{"formula": "TiCrN", "sg": "P3m1", "xc": "DFT-r2SCAN", "mean Fermi velocity [10⁵ m/s]": 3.663}